monoclinic Ti2N2O (Cc) | r²SCAN | unit-cell edge length a 8.745 Å | b-axis length 5.142 Å | lattice parameter c 5.527 Å | conventional-cell β 122.5 deg
monoclinic Ta4NbC5 (C2/m) | r²SCAN (remark: doubtful: the k-mesh, or the interpolation on it, may be too coarse) | unit-cell edge length a 5.475 Å | b-axis length 3.159 Å